First-principles data

We ran HSE06 on Pb₃Se₂O₆I₂ (C2/c, monoclinic) and found that its electronic permittivity is 4.67, its refractive index is 2.16, its birefringence is 0.235, its reflectance below the gap is 0.135 and its electronic polarisability is 37.5 Å³ per formula unit. We ran r2SCAN and r2SCAN+rVV10 on Y₂TeSe₂ (Immm, orthorhombic) and found that its electronic permittivity is 6.83, its ionic permittivity is 7.57, its refractive index is 2.61, its birefringence is 0.212, its reflectance below the gap is 0.199 and its electronic polarisability is 24.9 Å³ per formula unit. We ran r2SCAN and HSE06 on MnBaO₂Se (Cmcm, orthorhombic) and found that its electronic permittivity is 4.67, its ionic permittivity is 5.72, its refractive index is 2.16, its birefringence is 0.191, its reflectance below the gap is 0.135 and its electronic polarisability is 13.6 Å³ per formula unit. When molybdenum tetrafluoride (MoF₄) (P1, triclinic) is calculated with r2SCAN+U+rVV10 and HSE06, the electronic permittivity is 2.79, the ionic permittivity is 2.97, the refractive index is 1.67, the birefringence is 0.219, the reflectance below the gap is 0.063 and the electronic polarisability is 5.49 Å³ per formula unit. We ran HSE06 on RbNdTa2O7 (P4/mmm) and found that its electronic permittivity is 3.61, its refractive index is 1.90, its birefringence is 0.099, its reflectance below the gap is 0.096 and its electronic polarisability is 18.6 Å³ per formula unit. When CrGa₂SbO₈ (Cmmm, orthorhombic) is calculated with HSE06, the electronic permittivity is 5.91, the refractive index is 2.43, the birefringence is 0.503, the reflectance below the gap is 0.174 and the electronic polarisability is 18.1 Å³ per formula unit. We ran r2SCAN on LaAsO3 (P21/m) and found that its electronic permittivity is 4.56, its ionic permittivity is 18.2, its refractive index is 2.14, its birefringence is 0.045, its reflectance below the gap is 0.131 and its electronic polarisability is 9.19 Å³ per formula unit. When Cr₄MnZnSe₈ (F4̄3m, cubic) is calculated with r2SCAN and HSE06, the electronic permittivity is 8.83, the ionic permittivity is 2.18, the refractive index is 2.97, the birefringence is 0.000, the reflectance below the gap is 0.246 and the electronic polarisability is 51.4 Å³ per formula unit.